First-principles data

1. SnZnCu<sub>2</sub>Se<sub>3</sub>S (1-10) surface (P1), outermost layer CuSe, subsurface ZnSe, from the bulk band edges: r2SCAN electron affinity 5.3 eV
2. Cs<sub>2</sub>Cr(SO<sub>4</sub>)<sub>2</sub>·6H<sub>2</sub>O (10-2) surface (P2<sub>1</sub>/c), outermost layer H, subsurface O, half a plane of H, half a plane of H, H and O, from the bulk band edges: HSE06 electron affinity 0.5 eV
3. calcium molybdenum oxide (010) surface (C2/m), outermost layer 2 O (out of 6 O), subsurface Ca, half a plane of Mo, 4 O (out of 6 O) and Ca<sub>2</sub>Mo<sub>2</sub>O<sub>4</sub>, from the bulk band edges: r2SCAN electron affinity 2.7 eV
4. dicalcium stannate (110) surface (Pbam), outermost layer Ca, subsurface O, from the bulk band edges: HSE06 electron affinity 0.9 eV
5. Al<sub>7</sub>CoBi<sub>4</sub>O<sub>18</sub> (001) surface (P2), outermost layer Bi (out of BiAl), subsurface 2 O, Al (out of BiAl), O, O and Al<sub>2</sub>O, from the bulk band edges: HSE06 electron affinity 2.4 eV
6. La3WO7 (P21/m), (12-1) surface, ending in half a plane of O over O and O, from the bulk band edges: HSE06 electron affinity 2.2 eV
7. stannous sulfide (130) surface (Cmc2<sub>1</sub>), outermost layer S, subsurface Sn, from the bulk band edges: r2SCAN+rVV10 electron affinity 4.3 eV; vs experiment: SnS (Pnma): electron affinity 3.65 eV (single crystal, 300 K, XPS and IPES)
8. zinc tantalate (131) surface (Pbcn), outermost layer 2 O, subsurface O and 2 O, from the bulk band edges: HSE06 electron affinity 3.8 eV
9. ordered CaTe<sub>0.2</sub>Se<sub>0.8</sub> (110) surface (I4/m), outermost layer CaSe, subsurface CaSe and CaSe, from the bulk band edges: r2SCAN+rVV10 electron affinity 2.5 eV
10. YCa<sub>2</sub>SbO<sub>6</sub> (11-20) surface (R-3), outermost layer O, subsurface O and O, from the bulk band edges: r2SCAN electron affinity 1.5 eV
11. NiCu<sub>2</sub>SiO<sub>5</sub> (11-1) surface (C2/m), outermost layer Cu, subsurface O, from the bulk band edges: r2SCAN+U electron affinity 5.4 eV
12. Sn<sub>3</sub>In<sub>4</sub>O<sub>12</sub> (01-1) surface (P1), outermost layer O, subsurface O, 2 O and O, from the bulk band edges: r2SCAN electron affinity 5.4 eV
13. HfCu<sub>2</sub>Te<sub>3</sub> (40-1) surface (C2/m), outermost layer Te, subsurface Cu, from the bulk band edges: HSE06 electron affinity 4.3 eV
14. CdCuAgSiSe<sub>4</sub> (001) surface (I-4), outermost layer Cu (out of AgCu), subsurface 2 Se, from the bulk band edges: HSE06 electron affinity 4.2 eV
15. W<sub>2</sub>Cs<sub>3</sub>Cl<sub>9</sub> (10-10) surface (P6<sub>3</sub>/mmc), outermost layer half a plane of CsCl, subsurface 2 Cl, CsW, Cl, 2 Cl, Cl, CsW, 2 Cl, CsCl and 2 Cl, from the bulk band edges: r2SCAN+U+rVV10 electron affinity 1.6 eV
16. Mg<sub>3</sub>TeSe<sub>2</sub> (101) surface (Cc), outermost layer Mg, subsurface MgTeSe<sub>2</sub>, from the bulk band edges: HSE06 electron affinity 3.2 eV
17. Ba2ZnF6 (I4/mmm), (103) surface, ending in half a plane of F over F and F, from the bulk band edges: r2SCAN electron affinity 1.6 eV
18. ReTm<sub>6</sub>O<sub>12</sub> (21-34) surface (R-3), outermost layer O (out of ReTm6O12), subsurface Tm6ReO11 (out of ReTm6O12) and ReTm6O12, from the bulk band edges: r2SCAN (remark: 4f levels left out) electron affinity 3.8 eV
19. K2AuSb (Cmcm), (110) surface, ending in half a plane of K over Sb, from the bulk band edges: HSE06 electron affinity 1.3 eV
20. Cs<sub>3</sub>B<sub>12</sub>H<sub>12</sub>Cl (10-11) surface (R-3m), outermost layer half a plane of Cs<sub>2</sub>Cl, subsurface H, from the bulk band edges: HSE06 electron affinity 0.0 eV
21. RuYO<sub>4</sub> (10-1) surface (P2<sub>1</sub>/c), outermost layer Y, subsurface RuO, from the bulk band edges: r2SCAN electron affinity 4.5 eV
22. MgCsH<sub>3</sub> (10-11) surface (R-3m), outermost layer Cs, subsurface H, from the bulk band edges: r2SCAN electron affinity 0.9 eV
23. YAM (yttrium aluminium monoclinic), (001) surface plane, outermost layer half a plane of O, subsurface O, Y, Y, O, O, Al, AlO<sub>3</sub>, Y, Y, O, O, O, O, Y, Y, AlO<sub>3</sub>, Al, O, O, Y, Y, O and 2 O, from the bulk band edges: HSE06 electron affinity 0.9 eV
24. Te<sub>3</sub>SeO<sub>8</sub> (100) surface (P-1), outermost layer O, subsurface O and Te, from the bulk band edges: HSE06 electron affinity 3.1 eV
25. V<sub>2</sub>TbK<sub>2</sub>RbO<sub>8</sub> (01-11) surface (P-3m1), outermost layer half a plane of Rb, subsurface KO, from the bulk band edges: HSE06 (remark: 4f levels left out) electron affinity 1.0 eV
26. ZrAg<sub>2</sub>CaF<sub>8</sub> (112) surface (I-4), outermost layer 3 F, subsurface CaAg<sub>2</sub>ZrF, from the bulk band edges: HSE06 electron affinity 3.6 eV
27. Ga7BN8 (Cm), (021) surface, ending in N over Ga4N3, from the bulk band edges: HSE06 electron affinity 2.2 eV
28. SmSeO<sub>3</sub>Cl (101) surface (Pnma), outermost layer O, subsurface Se, from the bulk band edges: r2SCAN (remark: 4f levels left out) electron affinity 2.8 eV
29. NbCa<sub>2</sub>N<sub>3</sub> (110) surface (C2/c), outermost layer Ca, subsurface N and Ca, from the bulk band edges: HSE06 electron affinity 0.5 eV
30. double perovskite barium dysprosium niobate (100) surface, outermost layer DyNbO<sub>4</sub>, subsurface O, from the bulk band edges: r2SCAN (remark: 4f levels left out) electron affinity 2.0 eV
31. C<sub>4</sub>H<sub>3</sub>KN<sub>2</sub>O<sub>4</sub> (001) surface (C2/c), outermost layer H, subsurface CO, from the bulk band edges: r2SCAN+rVV10 electron affinity 2.9 eV
32. InAgSeS (011) surface (I2<sub>1</sub>2<sub>1</sub>2<sub>1</sub>), outermost layer Ag, subsurface Se, from the bulk band edges: HSE06 electron affinity 4.8 eV